Simulation summary

| formula | space group | system | method | remark | isotropic ⁶⁹Ga hyperfine coupling a [MHz] | axial ⁶⁹Ga hyperfine coupling b (A∥ = a + 2b) [MHz] |
|---|---|---|---|---|---|---|
| wurtzite GaN | P63mc | B on Ga's site next to Li on Ga's site, charge -1, spin 1/2, about C1 symmetry, nucleus: Ga with 4 N at 1.93 to 2.01 Å, 2.01 Å from the atom with the most spin | HSE06 | the isotropic part lacks core polarization | -94.6 | -1.17 |